Q: What does r2SCAN give for PrZr6Sb7O24 (space group P1, no. 1)?
A: The V/N is 15.1 Å3/atom.

Task: estimate the r2SCAN result for YNi5 (space group P6/mmm).
Answer: density 7.99 g cm⁻³, formation energy ΔE_cp relative to the most competing phases -29 meV/atom, cohesive energy (E_coh) 4.86 eV atom⁻¹ and total DOS at the Fermi energy 0.72 per eV per atom
As measured, it has a density of 7.76 g/cm³ (CaCu5 type, X-ray density from lattice constants).

Task: estimate the r²SCAN+rVV10, with faces that a learned potential relaxed and DFT didn't result for YMg2Pt (space group Cmcm).
Answer: nanoparticle formation energy ΔE_f at a size of 5 nm, using slab models relaxed only with a machine-learned interatomic potential -0.537 eV atom⁻¹

Q: What does r2SCAN give for the (001) Zr5BN4 surface (space group I4/m, no. 87)?
A: The molecular H2O adsorption energy (DFT, r2SCAN) is -0.76 eV.

Q: What does PBEsol give for B2 CoGa (space group Pm-3m)?
A: The density is 9.33 g cm⁻³, the formation energy ΔE_cp relative to the most competing phases is -13 meV/atom and the total DOS at the Fermi energy is 0.61 per eV per atom.

Task: estimate the r2SCAN result for the (101) surface of SrMgAu (space group Pnma).
Answer: adsorption energy E_ads of H at the r2SCAN level -0.537 eV, CO adsorption energy (r2SCAN) -0.70 eV and difference in adsorption energy (H minus CO) at the r2SCAN level 0.17 eV

Task: estimate the r²SCAN+rVV10 result for CuMg3Hg12S16 (space group I-43m, no. 217).
Answer: net spin moment 0.00 μ_B/atom

Q: What does r²SCAN+rVV10 give for TlI7 (space group P-1, no. 2)?
A: The density is 5.33 g cm⁻³ and the cohesive energy (E_coh) is 1.74 eV atom⁻¹.

Task: estimate the r2SCAN result for the (100) surface of HgSnAs2 (space group I-42d).
Answer: molecular CH4 adsorption energy (DFT, r2SCAN) -0.11 eV

Q: What does r2SCAN give for the (11-20) TiRhZn surface (space group P-3m1, no. 164)?
A: The surface formation energy is 1.75 J/m2.

Task: estimate the r2SCAN result for ScV2Al4 (space group I4/mmm).
Answer: K_0 109 GPa

Task: estimate the HSE06, as a correction to r²SCAN+rVV10 result for the (110) zinc-blende cadmium selenide surface.
Answer: ionization potential from the HSE06 hybrid functional 6.23 eV and electron affinity χ of the lowest-energy surface calculated with HSE06 4.65 eV
Experimentally, CdSe (P63mc) has an electron affinity of 4.95 eV (approximate value). Experimentally, CdSe (phase not stated) has an ionisation energy of 6.62 eV (single crystal, (110) face, 1x1 surface).

Q: What does r2SCAN give for RbBaMn4As4 (space group P4/mmm, no. 123)?
A: The net spin moment is 0.00 μ_B/atom.

Q: What does r2SCAN give for SrMg2O3 (space group Immm, no. 71)?
A: The V/N is 12.2 Å3/atom.

Task: estimate the DD-r²SCANH with spin-orbit coupling result for Cs2CaH4 (space group I4/mmm, no. 139).
Answer: energy by which the lowest direct gap exceeds the band gap with the DD-r2SCANH functional 0.03 eV

Task: estimate the HSE06+D3 result for W17MoSe36 (space group P-6m2, no. 187).
Answer: V/N 18.9 Å3/atom

Q: What does the study of doping limits (r²SCAN, against HSE06's band edges) give for pseudobrookite-type Ga2TiO5?
A: The n-type doping limit below the conduction band minimum is 0.64 eV and the p-type pinning level E_pin − E_VBM is 2.46 eV.

Task: estimate the r2SCAN result for Hf2NbMn8Al (space group P3m1, no. 156).
Answer: net spin moment 0.00 μ_B/atom

Q: What does r²SCAN+rVV10 give for orthorhombic perovskite terbium cobaltite?
A: The density is 8.65 g cm⁻³ and the formation energy ΔE_cp relative to the most competing phases is -40 meV/atom.

Q: What does r2SCAN give for Li as a dilute alloying solute in LiRu15B24 (space group P3m1, no. 156) (remark: with the Li on B)?
A: The dopant heat of solution ΔH_sol is 1.08 eV, the dissolution energy per dopant atom at saturation is 1.45 eV, the impurity relaxation volume Ω_rel is 2.9 Å³ and the binding energy of the impurity-vacancy pair is -0.38 eV.

Task: estimate the r2SCAN result for Ba2In2Sb3 (space group C2/m, no. 12).
Answer: computed energy band gap 0.00 eV

Q: What does r2SCAN give for a neutral Li vacancy in Li4OBr2 (space group I4/mmm, no. 139)?
A: The change in net magnetic moment per vacancy is 1 μ_B.

Q: What does r²SCAN+U, scaled to measurement give for Sr2CdTeO6 (space group Fm-3m, no. 225)?
A: The E_em(Mn²⁺) from r²SCAN+U is 2.23 eV.

Q: What does r²SCAN+rVV10 give for tin(II) bromide (space group Pnma, no. 62)?
A: The density is 4.93 g cm⁻³, the formation energy ΔE_cp relative to the most competing phases is -218 meV/atom and the cohesive energy (E_coh) is 2.95 eV atom⁻¹.
In experiments on it, the density is 4.92 g/cm³ and the cohesive energy is 2.71 eV per atom (heats of formation).

Q: What does r2SCAN give for the (100) face of Ba(AsF6)(BF4) (space group Pnma, no. 62)?
A: The surface formation energy is 0.26 J/m2.

Task: estimate the r2SCAN result for the (0001) surface of Hf2Mn3Ir (space group P63/mmc).
Answer: surface formation energy 2.28 J/m2

Task: estimate the r2SCAN result for the (001) NbPd2Pt surface (space group Pmmn, no. 59).
Answer: work function 4.80 eV

Task: estimate the r²SCAN+D4 result for Y3C (space group Immm).
Answer: maximum on-site magnetic moment 0.21 μ_B, μ_0M 0.00 T, absolute value of the spin polarization at E_F 0.00 % and energy of the lowest non-ferromagnetic order relative to the ferromagnetic state -37 meV per magnetic atom

Task: estimate the LDA result for the (110) surface of diamond-cubic Ge (space group Fd-3m).
Answer: work function 4.88 eV
In the lab, Ge (diamond, Fd-3m) shows a work function of 4.8 eV.

Q: What does r²SCAN+rVV10 give for Cs8Cu16ZrV7Se32 (space group P1, no. 1)?
A: The density is 5.03 g cm⁻³, the formation energy ΔE_cp relative to the most competing phases is 14 meV/atom, the cohesive energy (E_coh) is 3.97 eV atom⁻¹ and the total DOS at the Fermi energy is 0.27 per eV per atom.

Q: What does HSEsol give for Mg8Hg8Zn15SnSe32 (space group P-4, no. 81)?
A: The formation energy from the elements is -0.82 eV atom⁻¹.

Task: estimate the the study of adsorption in the RPA (on RPBE's orbitals and r²SCAN+rVV10's structures) result for the (10-14) ordered Mg0.5Cd0.5O surface (space group R-3m, no. 166) (sites: 1).
Answer: E_ads^RPA(H2O) -0.60 eV